r2SCAN gives the [1-10] STGB Σ99(557) of fcc-Au (remark: not checked against measurements; a lower structure may exist; the work of separation may be too high; may depend on the cell's size) a work of separation (W_sep) of 1.59 J/m².

HSE06 gives the (-201) twin boundary in monoclinic ZrO2 (remark: not checked against measurements) a work of separation (W_sep) of 1.66 J/m².